* AlAs (F$\bar{4}$3m, No. 216), lattice As atom given an initial recoil energy, single 29.7 eV recoil along [-0.2 -1 -0.57] in a 144-atom cell at 0 K, 4-fold Al coordination, launched 29° from the vector to a bonded neighbour, initial line of flight passing 1.2 Å from the Al atom 2.1 Å ahead: r2SCAN (remark: not checked against measurements) energy stored in the relaxed damage 11.26 eV
* polar orthorhombic (Pca21) ZrO2 with La on 12.5% of the cation sites and Mo on 6.25% of the cation sites, stress-free, one quasi-random Zr26La4Mo2O64 cell: LDA mean static permittivity (at fixed strain) 31.4, static permittivity along the long axis a (at fixed strain) 23.1, static permittivity along b (at fixed strain) 33.8, static permittivity along the polar axis c (at fixed strain) 37.2
* F-covered monoclinic ZrO$_2$($\bar{1}$11), 18.0 F atoms/nm², ligand transfer F* + NbCl5 → Cl* + NbFCl4, which hands Cl to a top Zr atom (originally bonded to 5 F and 3 O), 1.33 nm² surface cell: HSE06-D3(BJ)//r2SCAN+rVV10 (remark: not checked against measurements; the starting site has a lower form; the surface is metastable, as it has a lower form) adsorption energy before reaction (negative if bound) -0.94 eV, reaction energy (from the separated reactants to the adsorbed products, before desorption) -0.49 eV, reaction energy (from the separated reactants to the separated products, in the surface's lowest form found) 0.14 eV
* the aqueous cleavage of the Ge-Ge bond of Ge(GeH3)(OH)F-GeH3 (a cluster model of germanium) by water, 3 further explicit waters, in pure water, associative path: B3LYP-D4/C-PCM (remark: this method missed its lab check; ωB97M-V's barriers for Ge and SiGe are far above those from measured etch rates) Gibbs energy rise at 25 °C (between the two points that set ωB97M-V's barrier) 147.6 kJ/mol
* diamond (C), B$_{\mathrm{C}}$-C$_{\mathrm{i}}$ associate, charge 0, spin 1/2, about Cs symmetry, nucleus: C with 4 C at 1.49 to 1.55 Å, 3.41 Å from the atom with the most spin, mean of 2 alike: r2SCAN on HSE06 geometries net spin on the atom (in its Voronoi cell) 0.012 electrons
* interstitial O near the interface of Si2N2O on Si(001), 4.4 Å into the amorphous Si2N2O from interface 1, bonded to 2 Si at charge 0, bonded to 3 Si at charge -2: HSE06 (remark: one site in one model; a metastable level; not converged with the cell's size; this method missed its lab check) vertical level above valence band of Si (charge -1 to -2) 1.45 eV, relaxation energy after the vertical transition (charge -1 to -2) 1.10 eV, mass-weighted displacement ΔQ between the charge states (-1/-2) 2.0 amu^½ Å
* the gas-phase dissociation P(NH2)(NHtBu)2⁺ → P(NHtBu)2⁺ + NH2: ωB97M-V//ωB97X-D3(BJ) (remark: not checked against measurements) dissociation energy at 0 K 1.73 eV
* H/W(110) at a coverage of 21.2 atoms/nm², recoil ejection of H from the surface, outermost H atom with 2 H-W bonds to the surface, 2.985 eV recoil along the outward surface normal, 0.85 nm² cell, 0 K, single trajectory: r2SCAN molecular dynamics magnetic moment within the H's atomic spheres (at 2.34 fs) 0.00 μB, magnetic moment within the H's atomic spheres (at 5.26 fs) 0.00 μB, magnetic moment within the H's atomic spheres (at 9.69 fs) 0.30 μB, magnetic moment within the H's atomic spheres (at 16.59 fs) 0.36 μB, magnetic moment within the H's atomic spheres (at 24.11 fs) 0.38 μB
* ZrSi$_2$ (Cmcm, No. 63), palladium diffusion by exchange with a vacancy, replacing Si, paired with a vacancy on the Si sublattice, axis lengths c < a < b: optB86b-vdW on r2SCAN geometries (remark: not checked against measurements; activation energies built on it missed their lab check) migration barrier (within the (010) plane) 1.34 eV, upper bound on the migration barrier (in all three dimensions) 2.36 eV, top of the highest hop in which the guest moves (above the lowest guest-vacancy pair) 1.34 eV
* amorphous Ga-Zn oxide (Ga:Zn = 2:1), Zn atom (neighbours O at 1.94, 1.95 and 1.98 Å; nearest metal Ga at 3.01 Å; 1.77 Å from the defect) at an O vacancy (charge +1; the missing O was bonded to 2 Ga and 1 Zn; nearest metals Ga at 1.6 Å, Zn at 1.8 Å, Ga at 3.1 Å, Zn at 3.3 Å and Ga at 3.5 Å): r2SCAN (remark: not checked against measurements; a learned potential made the glass; the isotropic part lacks core polarization; this form is never the stable one in HSE06) isotropic ⁶⁷Zn hyperfine coupling 186 MHz, principal ⁶⁷Zn hyperfine value (smallest in size) 179 MHz, principal ⁶⁷Zn hyperfine value (middle in size) 181 MHz, principal ⁶⁷Zn hyperfine value (largest in size) 199 MHz
* alpha-Al2O3 (R-3c), Os on Al's site, charge +1, spin 1, about C1 symmetry, nucleus: Os with 6 O at 1.94 to 2.02 Å, part of the defect and with the most spin: DD-PBE0 on HSE06 geometries (remark: not fully relaxed) net spin on the atom (in its Voronoi cell) 1.519 electrons
* Si DB with Si_2O backbonding near the Al$_2$O$_3$/Si(001) interface, 0.6 Å into the Si from interface 1, the upper (001) face of Si against Al2O3, total charge 0, reaction: Si-H + NH3 → Si-NH2 + H2: r2SCAN + harmonic transition-state theory (remark: one path at one site in one model; the bonds that change differ from those named; the products have a lower arrangement; only H's modes are counted, with one too many at the saddle; no tunnelling; not checked against measurements) kinetic isotope effect on the reverse rate, hydrogen over deuterium (at 125 °C) 0.8, kinetic isotope effect on the reverse rate, hydrogen over deuterium (at 400 °C) 1.0
* NiHCl(ads) on NiAl(100) with Al termination: rev-vdW-DF2 shortest bond from adsorbate Ni to surface Al 2.35 Å, shortest bond from adsorbate Ni to surface Ni 2.73 Å, shortest bond from adsorbate Cl to surface Al 2.28 Å, shortest bond from adsorbate H to surface Al 1.74 Å, Ni-Cl bond length within the adsorbate 2.34 Å, Ni-H bond length within the adsorbate 1.65 Å
* hydroxylated α-cristobalite SiO$_2$(101) (single silanols, 4.9 OH/nm²), reaction O-H* + SiMe2Cl2 → O-SiMe2Cl* + HCl (first ligand exchange), 1.63 nm² supercell: transition-state theory on HSE06-D3(BJ)//r2SCAN+rVV10 with a ωB97M-V cluster correction (remark: r2SCAN+rVV10 missed its lab check on barriers) log10 of the rate of crossing the barrier in s⁻¹ (from the gas at 1 Torr, per free site, 100 °C) -4.7, log10 of the rate of crossing the barrier in s⁻¹ (from the gas at 1 Torr, per free site, 200 °C) -3.6, log10 of the rate of crossing the barrier in s⁻¹ (from the gas at 1 Torr, per free site, 300 °C) -2.9, log10 of the rate of crossing the barrier in s⁻¹ (from the gas at 1 Torr, per free site, 400 °C) -2.4, log10 of the rate constant of crossing the barrier in s⁻¹ (from the adsorbed state, 100 °C) -0.1, log10 of the rate constant of crossing the barrier in s⁻¹ (from the adsorbed state, 200 °C) 2.5
* Ge(100)-(2×1) with two H atoms per dimer, one at each end, C atom (in C4H10AlO; bonded to H, O and 2 C) of the adsorbed product of the step Ge-H* + AlMe2(OiPr) → Ge-AlMe(OiPr)* + CH4, coverage = 0.78/nm2: PBEsol ΔSCF on r2SCAN+rVV10 geometries (remark: its lab check passed, but had no case like this; the product may have lower forms) core-level C 1s binding energy (from the vacuum level of the adsorbate-free surface, calibrated to one measured line) 290.84 eV
* H$_2$O$_2$ cleavage of the Ga-N bond in GaCl$_2$(H$_2$O)-NHGa(OH)$_2$(H$_2$O), a cluster model of GaN, in aqueous solution, with the O-O bond of H$_2$O$_2$ left intact, 1 M etchant, 3 more waters treated explicitly, bond from the metal to the incoming group forms first: ωB97M-V/SMD//B3LYP-D4 (remark: this method missed its lab check; includes the metal's uptake of water; the metal may hold too few waters; forms with a further bridge, which can be much lower, were left out) Gibbs energy of the reactant complex relative to the separated reactants (25 °C) 4.6 kJ/mol, Gibbs energy of the first transition state relative to the separated reactants (Ga-O forms and H transfer, 25 °C) 28.5 kJ/mol, Gibbs energy of the intermediate relative to the separated reactants (with the bond whole and a new group other than water on the metal, 25 °C) 3.0 kJ/mol, Gibbs energy of the second transition state relative to the separated reactants (Ga-N breaks, 25 °C) 69.9 kJ/mol, Gibbs energy of the product complex relative to the separated reactants (25 °C) -3.6 kJ/mol